Simulation summary

| compound | symmetry | system | functional | calculated max. energy gap near E$_{F}$ [eV] | calculated energy gap between occupied and unoccupied states [eV] |
|---|---|---|---|---|---|
| orthorhombic zinc silicon nitride | - | Cu substituting for Zn, 1/8 substitution | vdW-DF-C09 | 2.844 | 0.000 |
| ZrIBr$_{2}$ | Amm2, no. 38 | - | r2SCAN+D3(BJ)-ATM | 1.135 | 0.310 |